| compound | symmetry | method | states at the Fermi level [per eV per atom] |
|---|---|---|---|
| FeRuAl2 | P2/m | DFT (r2SCAN) | 0.35 |
| monoclinic Y6Sb3PSe2 | #12 | r²SCAN+rVV10 | 0.30 |
| orthorhombic HfSc2Se4 | #65 | DFT (r2SCAN) | 0.47 |
| tetragonal PbTe3 | #139 | r²SCAN+rVV10 | 0.40 |
| trigonal Cu2Mn2Ca3Sb4 | #164 | DFT (r2SCAN) | 0.025 |
| tetragonal IrNiBaAs2 | #119 | DFT (r2SCAN) | 0.63 |
| monoclinic Y6PSe5 | #12 | DFT (r2SCAN) | 0.39 |
| cubic TaMgSrBaO6 | #216 | DFT (r2SCAN) | 0.41 |